Calculated properties

formula  system  theory  remark  diagonal component of the surface stress tensor along the 3.93 Å cell edge (tension positive) [N/m]  surface stress ⊥ 3.93 Å cell edge (+ tensile, − compressive) [N/m]  absolute in-plane shear surface stress parallel to the 3.93 Å cell edge [N/m]
a free-standing (10-10) film of 8 cation layers cut from hexagonal (P-3m1) La2O3  indexed on a 3.9 × 3.9 × 6.1 Å cell, bare  r²SCAN+rVV10  not checked against measurements  3.57  -0.77  0.36